DFT results

Calculations on a regular Si-Si bond with added F near the interface of SiO2 on Si(001) (0.2 Å into the amorphous SiO2 from interface 2) with r²SCAN (remark: one site in one model; shallow levels aren't counted; the passivant doesn't stay bonded at the defect) yield an energetically favored charge state with E_F at the VBM of silicon of 1 e and a q at E_F = E_CBM of Si of -1 e.
Calculations on a Si_3≡Si• defect near the interface of the HfO2/SiO2/Si(001) stack (0.7 Å inside the Si from interface 4, where its bottom (001) surface meets SiO2) with TASK (remark: one site in one model; shallow levels aren't counted) yield an energetically favored charge state with E_F at the VBM of silicon of 0.00 e and a q at E_F = E_CBM of Si of -1 e.
With TASK, we obtain for a Si dangling bond (backed by two Si and one O) with Sb in place of the Si near the interface of HfO2 on Si(001) (top interface HfO2/Si(001), no. 1, 0.5 Å on the Si side) (remark: one site in one model; shallow levels aren't counted) an energetically favored charge state with E_F at the VBM of silicon of 0.00 e and a q at E_F = E_CBM of Si of -2 e.
Calculations on a regular Si-Si bond with added H near the interface of Si4O5N2 on Si(001) (1.0 Å into the Si from interface 1) with HISS (remark: one site in one model; shallow levels aren't counted; the passivant doesn't stay bonded at the defect; the defect moves or rebonds away from this site) yield an energetically favored charge state with E_F at the VBM of silicon of 1 e and a q at E_F = E_CBM of Si of 0.00 e.
With HISS, we obtain for an N dangling bond (backed by two Si) with added H near the interface of Si3N4 on Si(001) (0.7 Å into the Si from interface 1) (remark: one site in one model; shallow levels aren't counted; a lower structure may be missing; includes a wider rearrangement of the stack) an energetically favored charge state with E_F at the VBM of silicon of 2 e and a q at E_F = E_CBM of Si of 0.00 e.